DFT results

When the (100) facet of niobium vanadium silicide (Nb2VSi2) [P4/mbm] (13.0 Å film) is calculated with PBEsol, the theoretical VBM–CBM gap is 0.00 eV.
We ran PBEsol on substitutional gold on the copper site (AuCu) (site 1 of 2) in SrCu3 intermetallic [R-3m] (1 in 24) and found that its substitution energy is -0.73 eV.
We ran PBEsol on Ga2Al2P3As [Cmm2] and found that its V/N is 20.9 Å³ per atom.
When substitutional calcium on the silver site (CaAg) in AgLaOSe [P4/nmm] (1 in 8) is calculated with r2SCAN+SOC, the substitution energy is -1.24 eV.
We ran SevenNet-0 (machine-learned potential) on substitutional iodine on the selenium site (ISe) in ordered HgS0.5Se0.25Te0.25 [Pmm2] (1 in 4) and found that its substitution energy is -0.29 eV.
When a neutral Se vacancy (site 1 of 8) in TiSnPt2Se8 [P3m1] (36-atom cell, from the pure elements) is calculated with PET-OMat-S (machine-learned potential) (remark: doubtful: it includes the strain energy of another functional's geometry), the E_f is 1.53 eV.
When the CGeSi(110) surface [I41md] (14.2 Å film) is calculated with LDA, the E_vac − E_CBM is 5.09 eV.
When the (101) surface of Ta8Mo [I4/mmm] (12.3 Å film) is calculated with r2SCAN+rVV10+SOC (remark: doubtful: it includes the strain energy of another functional's geometry), the surface energy is 3.22 J/m².
When substitutional nickel on the gold site (NiAu) in TiAu4Zn3 intermetallic [P4/mmm] (1 in 16) is calculated with HSE06, the substitution energy is 0.17 eV.
When titanium vanadium aluminum carbide (Ti3VAl2C2) [P-3m1] is calculated with HSE06, the B_0 is 166 GPa.
When Ba2CuAuAs2 [C2/m] is calculated with MACE-MPA-0 (machine-learned potential), the B_0 is 49 GPa.
We ran HISS on substitutional sulfur on the nitrogen site (SN) (site 2 of 5) in cesium strontium nitride (CsSrN9) [C2/c] (1 in 36) and found that its theoretical largest spacing between adjacent energy levels near the Fermi level is 3.507 eV, its theoretical E_LUMO − E_HOMO is 3.507 eV, its net spin magnetic moment per cell is 1 μB and its maximum site-projected spin moment is 0.243 μB.